* WC (space group No. 187), random distribution of H on the C sublattice, C-site fraction 24%, overall site fraction 11.8/100: r2SCAN on PBEsol geometries (remark: not fully relaxed) estimated relative weight of W states in the Fermi-level PDOS 95 %, estimated relative weight of C states in the Fermi-level PDOS 5 %, estimated relative weight of H states in the Fermi-level PDOS 0.0 %
* dissociation step *CCC → *C2 + *C on the Si-terminated (10-12) facet of TaSi2: optB88-vdW//rev-vdW-DF2 (remark: not checked against measurements; the surface itself rearranges) ΔE_r (each adsorbed species calculated separately) 0.85 eV
* the gas-phase ion-pair formation e⁻ + InCl2(StBu) → InCl(StBu)⁺ + Cl⁻ + e⁻: ωB97M-V//ωB97X-D3(BJ) (remark: not checked against measurements) 0 K thermochemical threshold energy 7.30 eV
* bare platinum(111) versus amorphous SiO2, OH coverage 4.1 nm⁻², initial uptake of dicarbonyl(methylcyclopentadienyl)(nitrosyl)molybdenum with no inhibitor, precursor pressure at the surface 10 Pa: transition-state theory on rev-vdW-DF2//r2SCAN+rVV10 (no better than guessing on published processes) (remark: this method missed its lab check on sticking probabilities; first steps on ideal surfaces, not a film's selectivity; one patch of a glass that a learned potential made; the slab has a lower form; this approach missed its lab check on selectivity; uptake on Pt(111) may be too high) log10 of the relative uptake rate on Pt(111) versus SiO2 at 150 °C 15.3, log10 of the relative uptake rate on Pt(111) versus SiO2 at 250 °C 13.4, log10 of the relative uptake rate on Pt(111) versus SiO2 at 350 °C 12.0
* decomposition of adsorbed Ti(NH2)F4 to adsorbed TiF4 and adsorbed NH2 on N/Ti-terminated TiN(100): rev-vdW-DF2 (remark: this method puts whole depositions too far uphill) ΔE_r (each adsorbed species calculated separately) 0.50 eV
* neutral H atom interacting with a neutral Cr atom in vacuum, lowest electronic state found, relative to the separated-atom limit: scalar-relativistic Hartree-Fock (remark: not checked against measurements) two-body interaction energy at 0.25 Å separation 389.5 eV, two-body interaction energy at 0.3 Å separation 262.6 eV, two-body interaction energy at 0.35 Å separation 181.1 eV, two-body interaction energy at 0.4 Å separation 127.5 eV, two-body interaction energy at 0.45 Å separation 91.66 eV, two-body interaction energy at 0.5 Å separation 67.28 eV
* gaseous MoS3⁻, doublet, anion of: molybdenum trisulfide: ωB97X-D3(BJ) zero-point vibrational energy (ZPVE) 0.125 eV
* the gas-phase reaction Zr(iBu)(OMe)3 → Zr(OMe)3 + iBu: a collision-limit estimate on ωB97M(2)//PBE0-D3(BJ) (remark: not checked against measurements) upper-bound log10 k(p→∞) at 200 °C, with k in s⁻¹ -11.0, upper-bound log10 k(p→∞) at 300 °C, with k in s⁻¹ -5.5, upper-bound log10 k(p→∞) at 400 °C, with k in s⁻¹ -1.6
* gas-phase reaction ScCp2Me → ScCp2 + Me: a collision-limit estimate on ωB97M(2)//PBE0-D3(BJ) (remark: not checked against measurements) upper-bound log10 k(p→∞) at 200 °C, with k in s⁻¹ -11.1, upper-bound log10 k(p→∞) at 300 °C, with k in s⁻¹ -6.0, upper-bound log10 k(p→∞) at 400 °C, with k in s⁻¹ -2.4
* reaction Al(CH3CH(CH2)CH3)(iPr-amd)* → Al(CH3CH(CH2)CH3)* + iPr-amd* on Al-terminated θ-CuAl2(001), iPr-amd: N,N'-diisopropylacetamidinate: harmonic transition-state theory on RPBE//rev-vdW-DF2 (remark: the saddle has no imaginary mode on a rigid slab; DFT didn't follow the whole path) log10 of the forward rate coefficient in s⁻¹ at 200 °C 3.7, log10 of the forward rate coefficient in s⁻¹ at 300 °C 5.4, log10 of the forward rate coefficient in s⁻¹ at 400 °C 6.6, log10(k_rev/s⁻¹) at 300 °C, per site at unit coverages -1.7
* cubic BAs (space group No. 216): r2SCAN meta-GGA As–B distance to the 4 nearest B neighbors 2.07 Å, spring constant along the As–B axis for each of the 4 nearest B atoms 8.2 eV/Å²
* conversion of Ta(CH3CH(CH2)CH3)Br4* + H* to TaBr4* + CH3CH(CH3)CH3* over the Al-terminated (110) surface of Al3Ta: rev-vdW-DF2 (remark: this method missed its lab check) transition-state energy relative to the separately adsorbed reactants 0.48 eV
* monoclinic HfO2 (space group P21/c), interstitial Mn: DD-RSH-CAM (remark: a lower state may be missing; less sure for a partly filled d or f shell; a charge may not be stable; the carriers may be the host's own; this method missed its lab check) transition level (+4/+3) above E_v 0.14 eV, transition level (+4/+3) below E_c 6.64 eV
* zinc-blende Si0.5Ge0.5, vacant Ge site complexed with a vacant Si site (Va(Ge)–Va(Si)), an ordered alloy, charge -2, spin 1, about Cs symmetry, nucleus: Si with 4 Ge at 2.40 to 2.44 Å, 4.33 Å from the atom with the most spin, mean of 4 alike: DD-PBE0 on HSE06 geometries (remark: the isotropic part lacks core polarization) isotropic ²⁹Si hyperfine parameter A_iso -14.1 MHz, anisotropic part b of the silicon-29 hyperfine interaction (where A∥ = a + 2b) -2.95 MHz
* cubic In2O3, Li interstitial (Li(i)), q = +1, without phonon-carrier scattering: PBEsol (partly with r2SCAN force constants) + T-matrix and Boltzmann transport (remark: the same calculation in r2SCAN missed its lab check on dopants that give free carriers; the defect's scattering is probably a little low) number density of defects degrading the 300 K lattice thermal conductivity by 10% 1.9e+20 cm^-3
* a-InGaZnO4 at a low density of 5.53 g/cm³, O atom (bonded to 2 In and 1 Ga; 2.95 Å from the defect) at an O vacancy (charge +2; the missing O was bonded to 1 In, 1 Ga and 2 Zn; nearest metals Ga at 2.4 Å, In at 2.5 Å, Zn at 2.5 Å, Zn at 2.8 Å and Ga at 3.2 Å): LAK on r2SCAN geometries (remark: such values missed their lab check; a learned potential made the glass) NQCC C_Q for ¹⁷O 5.60 MHz